Computed values

crystal  space group  system  theory  remark  result
Gd3Si2O6Cl5  C2/m  -  r²SCAN  -  shear modulus 28.7 GPa; Young's modulus 73.1 GPa; Poisson ratio 0.28; density 4.16 g/cm³; hydrostatic bulk modulus 52.4 GPa; universal anisotropy index 1.4
La3PN  P21/m  -  r2SCAN+rVV10  -  bulk over shear modulus 1.90; longitudinal sound speed 3.66 km/s; transverse sound speed 2.04 km/s; mean sound speed 2.27 km/s; Debye temperature 217 K; minimum lattice thermal conductivity 0.44 W/(m K)
Sc3PdGaAl2Ge2  Amm2  -  r²SCAN  -  elastic constant (C44) 43.1 GPa; elastic constant (C55) 85.9 GPa; elastic constant (C66) 88.6 GPa
Pt5HfGe  P4/mmm  -  r²SCAN  -  shear modulus 85.4 GPa; Young's modulus 227 GPa; Poisson ratio 0.33; density 17.9 g/cm³; hydrostatic bulk modulus 225 GPa; universal anisotropy index 0.17
AgBiP2S6  P-1  -  r2SCAN+rVV10  -  electrons per atom (filled shells, S 3p) 4.5; band centre from the valence band top (filled shells, S 3p) -2.86 eV
Au2BaGeTe2S2  C2  -  r2SCAN+rVV10 shifted to the HSE06 gap  -  calculated onset above band gap 0.22 eV; onset of direct absorption at 10 per μm 2.18 eV; direct absorption at 589 nm 9.1 per μm; efficiency of an ideal solar cell 0.5 μm thick by direct absorption 26.4 %
TiICl2  Amm2  -  r2SCAN+U+rVV10 shifted to the HSE06 gap  -  refractive index at 589 nm (along a) 2.32; refractive index at 589 nm (along b) 2.22; refractive index at 589 nm (along c) 2.06
PuNa2O2Cl4  C2/m  -  HSE  -  calculated least direct gap 2.94 eV
RuHf6As2  P-62m  -  r²SCAN  -  absorption of a small sphere in water (400 to 700 nm) 14 μm²/μm³; absorption of a small sphere in water (700 to 1350 nm) 4.3 μm²/μm³
NiFr2Br5  I4mm  -  r2SCAN+U+rVV10  -  mean Bader basin volume (Fr) 41.5 Å³; mean Bader basin volume (Ni) 12.1 Å³; mean Bader basin volume (Br) 37.0 Å³
Al2Se3  I41md  -  r2SCAN+rVV10  -  electron effective mass 0.36 m_e
InIr4Sb12  Im-3  Mössbauer hyperfine parameters of 121Sb  r²SCAN  -  isomer shift against InSb (Sb) -0.37 mm/s; quadrupole coupling (Sb) 7.05 mm/s; field gradient Vzz (Sb) -16.1 ×10²¹ V/m²; field gradient's asymmetry (Sb) 0.72
NaOH·4H2O  C2  -  r2SCAN+rVV10  -  nearest neighbours (O–H) 0.97 Å; nearest neighbours (Na–O) 2.32 Å
GaCo9V2  P4/mmm  -  r²SCAN  -  mean Bader basin volume (V) 9.1 Å³; mean Bader basin volume (Co) 11.4 Å³; mean Bader basin volume (Ga) 11.3 Å³
Ti3AgBa4O12  Im-3m  -  r²SCAN  -  wavelength (dip in reflectance) 620 nm; reflectance (dip in reflectance) 8 %
WNbB3  Cmcm  -  r²SCAN  metallic, and in good metals electrons carry most of the heat  bulk over shear modulus 1.47; longitudinal sound speed 7.62 km/s; transverse sound speed 4.55 km/s; mean sound speed 5.03 km/s; Debye temperature 703 K; minimum lattice thermal conductivity 2.0 W/(m K)